Compound & Symmetry & System & Functional & Remark & Result \\
\hline
(112̄0)-oriented MgSc₂N surface & P6₃/mmc, #194 & 4.8-Å-thick slab & GAM & - & near-Fermi-level density of states (DOS, window half-width ≈ 0.2 eV) 1.215 states/eV per atom \\
Mg2YAs2 & - & (11-20) film, about 11 Å thick (on the ordered crystal's own axes), with Al for the outermost Mg & PBEsol & - & near-Fermi-level density of states (DOS, window half-width ≈ 0.2 eV) 0.235 states/eV per atom \\
(101̄0)-oriented Sc₃Pd₂Zn₃ surface & P6̄2m, #189 & 17.9-Å-thick slab & r2SCAN+D3(BJ) & - & work function Φ 3.38 eV \\
ZrSiC₂ & P3m1, #156 & In replacing Zr, 1-in-9 replacement & r²SCAN & - & lattice parameter a 3.334 Å; c 5.530 Å; mean distance between the dopant and its 4 nearest neighbours 2.196 Å; relative change in volume per atom -0.380 % \\
Ti3RhZn2 & P4mm & - & SCAN+rVV10 & - & near-Fermi-level density of states (DOS, window half-width ≈ 0.4 eV) 0.640 states/eV per atom \\
(101̄0)-oriented CdGa₂HfO₆ surface & P3̄m1, #164 & 5.9-Å-thick slab & HSEsol & - & valence band maximum below the vacuum level 6.78 eV \\
(100)-oriented TiNb₃C₂N₂ surface & I4/mmm, #139 & 10.9-Å-thick slab & PBEsol & - & work function Φ 3.55 eV \\
V₃Ni & Pm3̄n, #223 & Mo replacing vanadium, 1-in-24 replacement & HSE06 & - & near-Fermi-level density of states (DOS, window half-width ≈ 0.4 eV) 0.837 states/eV per atom \\
(100)-oriented Y₃Pt surface & Pnma, #62 & 3.5-Å-thick slab & r²SCAN & - & mean distance to the closest neighbouring atom 2.845 Å; slab thickness between the outermost nuclei 3.069 Å; separation of the closest pair of atoms 2.810 Å \\
(010)-oriented Sc₄STe₅ surface & C2/m, #12 & 7.8-Å-thick slab & PBEsol & - & conduction band minimum below the vacuum level 4.54 eV \\
(010)-oriented InAl₃P₂As₂ surface & Cm, #8 & 4.0-Å-thick slab & r²SCAN & - & γ_surf 0.68 J m⁻² \\
Mg₃Be₃NiO₈ & C2/m, #12 & - & MACE-MPA-0+D3(BJ) (machine-learned potential) & - & max. Γ phonon freq. (computed cell) 680.9 cm⁻¹ \\
LaRu & P6₃/mmc, #194 & neutral Xe interstitial, supercell of 32 atoms & r2SCAN+rVV10 & doubtful & near-Fermi-level density of states (DOS, window half-width ≈ 0.4 eV) 0.598 states/eV per atom \\
Co₃PtPd₂ & - & (100) surface slab, thickness t ≈ 11 Å (ordered-cell indices), Ir substitution at the outermost Pd sites & optB88-vdW & - & work function Φ 5.11 eV \\
(100)-oriented VCr₈ surface & I4/mmm, #139 & 4.2-Å-thick slab & PBEsol & doubtful & calculated electronic band gap 0.00 eV \\
Ti2OsRu3Si2 & Pn-3m & - & r²SCAN & - & average volume per atom 13.4 Å3/atom \\
Fe₄Co₄PtNi & P4mm, #99 & Cr replacing Fe (site 1 of 4), 1-in-16 replacement & PBEsol & doubtful & net spin magnetization integrated over the cell 74.03 Bohr magnetons \\
HfZr3N4 & P-6m2 & neutral N vacancy (next to 6 Zr), 32-atom cell & HSE06 & - & near-Fermi-level density of states (DOS, window half-width ≈ 0.4 eV) 0.247 states/eV per atom \\
AuBe5-type HfNi₅ & - & - & PET-OMat-S (machine-learned potential) & - & enthalpy of formation -0.35 eV atom⁻¹ \\
In₆PAs₂Sb₃ & Cm, #8 & neutral vacant As site (site 2 of 2), 24-atom host supercell, chemical potentials taken from the elemental phases & HSE06 & doubtful: it includes the strain energy of another functional's geometry & E_f 2.53 eV \\
MnGe₄Se₅ & I4, #79 & - & PBEsol & doubtful: the gap is so narrow that the bands may be inverted & harmonic mean of the directional hole effective masses 0.114 m₀ \\
Co4NiCu & R3 & neutral Cu vacancy, 24-atom cell, from the pure elements & r²SCAN & - & E_f 1.36 eV \\
(100)-oriented CaMnFeSi₂ surface & I4̄m2, #119 & 3.8-Å-thick slab & r²SCAN & doubtful & net magnetization 1.10 μB per atom \\
La₃Cu & Imm2, #44 & - & BEEF-vdW & - & near-Fermi-level density of states (DOS, window half-width ≈ 0.2 eV) 1.253 states/eV per atom; mean Fermi velocity ⟨vF⟩ 2.379 10⁵ m/s \\
Hf₂Sn₂S₅Se₃ & P3m1, #156 & In replacing Sn (next to 3 S and 3 Se), 1-in-6 replacement & r2SCAN+D3(BJ) & - & lattice parameter a 3.684 Å; c 24.26 Å; mean distance between the dopant and its 6 nearest neighbours 2.678 Å; relative change in volume per atom -0.080 % \\
PtCu3 & P63/mmc & - & PBEsol & - & average volume per atom 12.3 Å3/atom \\
(100)-oriented KNaNbOF₅ surface & P4/nmm, #129 & 6.0-Å-thick slab & r²SCAN & - & γ_surf 0.28 J m⁻² \\
BaSiGe & P213 & - & PET-OMAD-S (machine-learned potential) & - & formation energy referenced to the P4332 phases of BaSi₂ and BaGe₂ 7.682 meV/atom \\
NaCu4Se3S & P3m1 & - & r²SCAN & doubtful: the cell and its end members may not have kept one structure & formation energy referenced to the P3̄m1 phases of NaCu₄S₄ and NaCu₄Se₄ 25.30 meV/atom \\
BaSr & P6₃/mmc, #194 & neutral N interstitial, Ba-rich case, periodic cell with 36 atoms & r2SCAN+SOC & doubtful: it includes the strain energy of another functional's geometry & E_f -1.52 eV \\
(100)-oriented BaAl₂Sn₂ surface & P4/nmm, #129 & 5.1-Å-thick slab & r²SCAN & doubtful & near-Fermi-level density of states (DOS, window half-width ≈ 0.2 eV) 0.395 states/eV per atom \\
Cu3VSTe3 & R3m & - & PBEsol & - & harmonic mean of the directional hole effective masses 0.336 m₀; Hill-averaged shear modulus GH 23.62 GPa; Hill Young's modulus EH 59.38 GPa; elastic constant C11 81.06 GPa; elastic constant C12 28.96 GPa; elastic constant C13 22.87 GPa \\